First-principles data

Within PBE0-D3(BJ)//ωB97X-D3(BJ), the gas-phase addition reaction of MoO2I2 with HCHO giving Mo(HCOO)(OH)I2 (remark: not checked against measurements) is found to have a TS enthalpy at 298 K relative to separated reactants (singlet pathway, step 1 of 2) of 67.8 kJ/mol.
the silylation channel of the gas-phase PtCl2(CO)2 + SiH2Cl2 reaction leading to Pt(SiHCl2)Cl(CO)2 + HCl was studied in PBE0-D3(BJ)//ωB97X-D3(BJ) (remark: not checked against measurements; a lower saddle may exist), where its TS enthalpy at 298 K relative to separated reactants (singlet pathway, step 1 of 2) equals 108.5 kJ/mol.
Within PW6B95-D3(BJ)//ωB97X-D3(BJ), the gas-phase ligand exchange WH2Cp2 + AlH3 → WH3Cp + AlH2Cp (remark: not checked against measurements; one step's saddle wasn't found in DFT; strong spin-orbit coupling is left out) is found to have a TS enthalpy at 298 K relative to separated reactants (singlet pathway, step 1 of 2) of 58.2 kJ/mol.
the gas-phase reaction SiCl(CH3)3 + Si(NH2)(OSiH3)3 → Si(CH3)3(NHSi(OSiH3)3) + HCl (second reactant: a molecular model of an amino group on oxide; surface modeled: silicon oxynitride) was studied in r²SCAN-D4//ωB97X-D3(BJ) (remark: not checked against measurements), where its TS enthalpy at 298 K relative to separated reactants (singlet pathway, step 1 of 2) equals 78.4 kJ/mol.
the gas-phase silylation Ir(CH2CHCHCH2)Cp + SiH4 → Ir(CH2CHCHCH2)(SiH3) + CpH was studied in PBE0-D3(BJ)//ωB97X-D3(BJ) (remark: not checked against measurements), where its TS enthalpy at 298 K relative to separated reactants (singlet pathway, step 2 of 2) equals 92.4 kJ/mol.
Within CCSD(T)//ωB97X-D3(BJ), the gas-phase reaction of CuCl with SiH2Cl2 giving the oxidative-addition product CuH(SiHCl2)Cl (remark: the same calculation in ωB97M-V missed its lab check on activation energies; part of the path wasn't followed, so the barrier may be higher; its basis overbinds saddles with such heavy atoms, so the barrier is probably too low) is found to have a transition-state enthalpy at 298 K (relative to the separated reactants, triplet path) of 262.9 kJ/mol.
the gas-phase proton-transfer reaction NbI5 + N2H4 → Nb(NH2NH)I4 + HI was studied in PW6B95-D3(BJ)//ωB97X-D3(BJ) (remark: the same calculation in ωB97M-V missed its lab check on activation energies), where its TS enthalpy at 298 K relative to separated reactants (singlet pathway, step 1 of 2) equals -52.1 kJ/mol.
the gas-phase ligand exchange Cu(dmap)2 + BH3 → CuH(dmap) + BH2OCH(CH2N(CH3)2)(CH3) (dmap: 1-dimethylamino-2-propoxide) was studied in PW6B95-D3(BJ)//ωB97X-D3(BJ) (remark: not checked against measurements), where its transition-state enthalpy at 298 K (relative to the separated reactants, doublet path, step 1 of 2) equals -145.0 kJ/mol.
the gas-phase silylation Ir(Me-amd)(CO)2 + SiH4 → Ir(SiH3)(CO)2 + HMe-amd (HMe-amd: N,N'-dimethylacetamidine, Me-amd: N,N'-dimethylacetamidinate) was studied in r²SCAN-D4//ωB97X-D3(BJ) (remark: not checked against measurements), where its TS enthalpy at 298 K relative to separated reactants (singlet pathway, step 2 of 2) equals 37.8 kJ/mol.
Within PW6B95-D3(BJ)//ωB97X-D3(BJ), the gas-phase reaction of Fe(CO)4 with H2 giving the oxidative-addition product FeH2(CO)4 (remark: the same calculation in ωB97M-V missed its lab check on activation energies) is found to have a TS enthalpy at 298 K relative to separated reactants (singlet pathway, step 2 of 2) of -42.0 kJ/mol.
Within PW6B95-D3(BJ)//ωB97X-D3(BJ), the gas-phase ligand exchange WOCl4 + Al(N(CH3)2)3 → WO(N(CH3)2)Cl3 + Al(N(CH3)2)2Cl (remark: not checked against measurements) is found to have a TS enthalpy at 298 K relative to separated reactants (singlet pathway, step 2 of 2) of -113.3 kJ/mol.
Within PW6B95-D3(BJ)//ωB97X-D3(BJ), the gas-phase ligand exchange Rh(hfac)(CO)2 + AlH3 → RhH(CO)2 + AlH2(hfac) (hfac: hexafluoroacetylacetonate) (remark: not checked against measurements) is found to have a TS enthalpy at 298 K relative to separated reactants (singlet pathway, step 2 of 2) of -125.5 kJ/mol.
the gas-phase addition reaction of MoO2Br2 with NH3 giving Mo(NH2O)(OH)Br2 was studied in ωB97M-V//ωB97X-D3(BJ) (remark: not checked against measurements; part of the path wasn't followed, so the barrier may be higher), where its enthalpy of the transition state at 298 K relative to the separated reactants for step 2 of 2 on the triplet pathway equals 264.2 kJ/mol.
Within PW6B95-D3(BJ)//ωB97X-D3(BJ), the gas-phase formation of CoCl(CO)3 and Al(CH2CHCH2)(CH3)2 from Co(CH2CHCH2)(CO)3 and Al(CH3)2Cl via ligand exchange (remark: not checked against measurements; DFT didn't confirm the whole path) is found to have a TS enthalpy at 298 K relative to separated reactants (singlet pathway, step 1 of 2) of 53.9 kJ/mol.
the gas-phase formation of Ir(CH3)F5 and Al(CH3)2F from IrF6 and Al(CH3)3 via ligand exchange was studied in r²SCAN-D4//ωB97X-D3(BJ) (remark: not checked against measurements; strong spin-orbit coupling is left out), where its transition-state enthalpy at 298 K (relative to the separated reactants, quartet path, step 2 of 2) equals -152.8 kJ/mol.
the gas-phase oxidative addition of SiH2Cl2 to Rh(acac) to give Rh(SiH2Cl)(acac)Cl (acac: acetylacetonate) was studied in ωB97M-V//ωB97X-D3(BJ) (remark: this method missed its lab check on activation energies; a ground state's spin is unsure), where its TS enthalpy at 298 K relative to separated reactants (singlet pathway, step 2 of 2) equals -135.5 kJ/mol.
the gas-phase proton-transfer reaction IrF6 + HCl → IrClF5 + HF was studied in PW6B95-D3(BJ)//ωB97X-D3(BJ) (remark: the same calculation in ωB97M-V missed its lab check on activation energies; one step's saddle wasn't found in DFT; strong spin-orbit coupling is left out), where its transition-state enthalpy at 298 K (relative to the separated reactants, quartet path, step 2 of 2) equals 113.8 kJ/mol.
the gas-phase reaction Mo(MeCp)(CO)2(NO) + Si(NH2)4 → Mo(NH2)(CO)2(NO) + Si(NH2)3(cyclo[C(CH3)CHCHCHCH]) (second reactant: a molecular model of an amino group; surface modeled: silicon nitride) was studied in PBE0-D3(BJ)//ωB97X-D3(BJ) (remark: not checked against measurements; another of the model's groups binds in the highest saddle, which may lie too low), where its TS enthalpy at 298 K relative to separated reactants (singlet pathway, step 1 of 2) equals 144.8 kJ/mol.
the gas-phase silylation Ir(acac)(CO)2 + SiH4 → Ir(SiH3)(CO)2 + Hacac (Hacac: acetylacetone (enol), acac: acetylacetonate) was studied in PW6B95-D3(BJ)//ωB97X-D3(BJ) (remark: not checked against measurements), where its TS enthalpy at 298 K relative to separated reactants (singlet pathway, step 2 of 2) equals 115.2 kJ/mol.
the gas-phase metathesis [Cu(acac)2] + AlH3 → [CuH(acac)] + AlH2(acac) (acac: acetylacetonate) was studied in PBE0-D3(BJ)//ωB97X-D3(BJ) (remark: not checked against measurements; a far lower saddle may exist), where its transition-state enthalpy at 298 K (relative to the separated reactants, doublet path, step 1 of 2) equals -106.2 kJ/mol.
Within r²SCAN-D4//ωB97X-D3(BJ), the gas-phase ligand exchange HfCl4 + SiH2Cl2 → HfHCl3 + SiHCl3 (remark: not checked against measurements; a lower saddle may exist) is found to have a TS enthalpy at 298 K relative to separated reactants (singlet pathway, step 2 of 2) of 116.1 kJ/mol.
Within r²SCAN-D4//ωB97X-D3(BJ), the gas-phase ligand exchange Cu(acac)2 + AlH(CH3)2 → CuH(acac) + Al(acac)(CH3)2 (acac: acetylacetonate) (remark: not checked against measurements) is found to have a transition-state enthalpy at 298 K (relative to the separated reactants, doublet path, step 2 of 2) of -118.8 kJ/mol.
the gas-phase ligand exchange Rh(cod)Cp + AlCl3 → Rh(cod)Cl + AlCpCl2 (cod: 1,5-cyclooctadiene) was studied in PW6B95-D3(BJ)//ωB97X-D3(BJ) (remark: not checked against measurements), where its TS enthalpy at 298 K relative to separated reactants (singlet pathway, step 1 of 2) equals -17.7 kJ/mol.
the gas-phase ligand exchange TiCpCl3 + Al(CH3)3 → Ti(CH3)CpCl2 + Al(CH3)2Cl was studied in r²SCAN-D4//ωB97X-D3(BJ) (remark: not checked against measurements), where its TS enthalpy at 298 K relative to separated reactants (singlet pathway, step 1 of 2) equals -4.9 kJ/mol.